First-principles data

[r²SCAN+rVV10] MgO:Be (rock salt, 3 Be_Mg in 16 f.u.), lowest-energy configuration found, relaxed to zero stress, space group Cm (remark: not checked against measurements): normalised weight w_O at the valence band edge = 0.96, O weight at the conduction band minimum (CBM) = 0.49, Mg weight at the conduction band minimum (CBM) = 0.30, Be weight at the conduction band minimum (CBM) = 0.21
[DFT (r2SCAN)] stumpflite (PtSb), DFT-r2SCAN optimised crystal structure: Fermi velocity averaged over the Fermi surface = 9.36 ×10⁵ m/s
[r²SCAN+rVV10] individual Nb atom on free-standing graphene with a pore-6 defect (six atoms of one ring removed), its 6 edge atoms each decorated with a single F, at the saddle point for penetration through the sheet: deformation energy of the sheet = 2.29 eV
[r²SCAN+rVV10] bare TiO2 anatase (001), etch step *TiF + HF(g) → *TiF-F + H (on 1 OH) (HF splitting its H-F bond; once the site has reacted with 1 HF), cell area 1.28 nm²: transition-state Bader charge of the reacting O atom = -1.18 e, transition-state Bader charge of the reacting Ti atom = 2.35 e, transition-state Bader charge of the reacting F atom = -0.76 e, transition-state Bader charge of the reacting H atom = 0.74 e
[LAK ΔSCF on r²SCAN geometries] amorphous phase of In-Ga-Zn-O with 3:1:1 cation stoichiometry, O atom (neighbours Ga at 1.85 Å (which has 3 O), Zn at 2.03 Å (5 O), In at 2.26 Å (6 O), In at 2.33 Å (5 O); 2.81 Å from the defect) at an O vacancy holding one H (charge +1; as H on metal; the missing O was bonded to 2 In, 1 Ga and 1 Zn; nearest metals Ga at 1.9 Å, In at 2.4 Å, In at 2.5 Å, Zn at 2.6 Å and In at 3.4 Å) (remark: not checked against measurements; a learned potential made the glass; without the cell's charged background, about 0.2 eV higher per unit of positive charge): O 1s core-level shift (CLS) from the mean O binding energy in the pristine film = 0.13 eV
[DFT (r2SCAN)] C1 (CaF2-type) CoSi2 with Mo substituted on Si sites at the Σ11 (113)[1-10] symmetric tilt grain boundary, solute concentration at the boundary of 1 atom/0.94 nm² (remark: not checked against measurements; the host has moments that may be an artifact; the fracture surfaces are metastable): Rice-Wang change in work of separation per solute atom, solute left in its as-cleaved position (negative if embrittling) = 0.54 eV, ΔW_sep (solute at its as-cleaved surface site) = 0.09 J/m², solute segregation energy to the free surface of CoSi2, substitutional bulk reference, no migration to another surface site after cleavage (negative favours segregation) = 0.27 eV
[TASK on r²SCAN geometries] beryllium telluride (F-43m, cubic), extrinsic stacking fault (ESF) on (111), spacing between periodic images d = 52 Å (remark: not checked against measurements; a shift away from the gap comes only from the repetition): theoretical bandgap narrowing = -0.017 eV, valence band maximum relative to that of the perfect crystal = 0.014 eV, ΔEc relative to the perfect crystal (positive = higher in energy) = 0.032 eV
[vdW-DF2] O3 adsorbed on bare Ni(111), coverage 1.20 per nm², reacted: split into 3 × O (on Ni), 2 O-O bonds opened (remark: the same calculation in r2SCAN+rVV10 missed its lab check; other products may be lower): energy change on reactive adsorption of the gas-phase molecule (negative if exothermic) = -8.31 eV
[HSE06 ΔSCF on r²SCAN+rVV10 geometries] silanol-terminated SiO2 (α-cristobalite, (101) face) with 4.9 single ≡Si–OH sites per nm², surface O atom (bonded to H and Si, and to Hf of the adsorbate; level with the adsorbate-free surface's top heavy atom) beside the adsorbed product of the step O-Hf(NEtMe)3* + H2Se → O-Hf(NEtMe)2(SeH)* + HNEtMe (earlier: Hf(NEtMe)4 binds at O-H and loses NEtMe as HNEtMe), adsorbate coverage of 0.61 per nm² (remark: its lab check passed, but had no case like this; the product may have lower forms): O 1s core-electron binding energy (CEBE) from the adsorbate-free substrate's vacuum level on a scale anchored to one measured line = 538.93 eV, O 1s BE shift from the substrate signal = 0.97 eV
[ωB97M-V/SMD//B3LYP-D4] HCl-mediated Si–N bond cleavage in the SiF3-NHSiH3 cluster model of SiN_x in water, associative route in 1 M pre-associated etchant with 3 extra explicit solvent waters (remark: this method missed its lab check; ωB97M-V's Si-N barriers are far below those from measured etch rates): maximum Gibbs energy rise from the reactants or any on- or off-path minimum to a later transition state at 25 °C = 63.8 kJ/mol, log₁₀(k_TST/s⁻¹) per bond (25 °C, [preassociated etchant] = 1 M) = 1.6
[transition-state theory on r²SCAN+rVV10 (no better than guessing on published processes)] clean copper (111) versus OH-terminated amorphous SiO2 (4.1 OH/nm²), initial uptake of pentakis(dimethylamido)tantalum with no inhibitor, precursor partial pressure 10 Pa (remark: this method missed its lab check on sticking probabilities; first steps on ideal surfaces, not a film's selectivity; one patch of a glass that a learned potential made; the slab has a lower form; this approach missed its lab check on selectivity; uptake on Cu(111) may be too high): log10 of the uptake selectivity for Cu(111) over SiO2 (ratio of rates) at 150 °C = 0.0, log10 of the uptake selectivity for Cu(111) over SiO2 (ratio of rates) at 250 °C = 0.0, log10 of the uptake selectivity for Cu(111) over SiO2 (ratio of rates) at 350 °C = -0.2
[HSE06 on r²SCAN geometries] Cu_i in amorphous Al3O3N, EF = E_CBM − Eg/2 (remark: not checked against measurements; a learned potential made the glass): energetically favoured charge state = 1 e
[PBE0-D3(BJ)] gas-phase reaction AlH2(SMe) → AlH2 + SMe: Al-S bond length to the leaving ligand in the reactant = 2.167 Å, total WMBO to the leaving ligand = 1.15, relaxed force constant (1/compliance constant) of the scissile bond = 232 N/m, q_Bader(leaving ligand) in the reactant = -0.76 e, vertical bond dissociation energy, electronic energy only = 386 kJ/mol
[LAK ΔSCF on r²SCAN geometries] m-HfO2(001) between two TaN(001) contacts, O atom (bonded to 2 Hf at 1.93 to 2.15 Å and 1 Ta at 2.11 Å; 2.0 Å into the monoclinic HfO2(001) from the electrode's outer plane) in a stack (remark: atoms' shifts narrowly missed their lab check; one small model of the interface; the stack has a lower, rebuilt form; the shift's zero is unsure by a few tenths of an eV): oxygen 1s binding energy minus its average over the monoclinic HfO2(001) region 3 to 5.5 Å away from the metal = -0.31 eV
[RPBE//rev-vdW-DF2] elementary step SiHI* → SiH* + I* on the Ni-terminated (100) surface of δ-Ni2Si (axes b < a < c): barrier height from the adsorbed reactant to the transition state = 0.41 eV
[DFT (PBEsol)] C on O's site in a stack of orthorhombic Hf0.5Zr0.5O2 between TiN(111) electrodes, 1.4 Å from the electrode's outer plane at interface 1, at a site bonded to 3 Ti + 1 Zr, 6.3×10¹³ per cm² (remark: one site in one model; the defect moves or rebonds away from this site; the oxide holds a little charge at the Fermi level; only its sign was checked against measurements): change in the barrier to electrons at the gate electrode (positive when the effective work function goes up) = -0.01 eV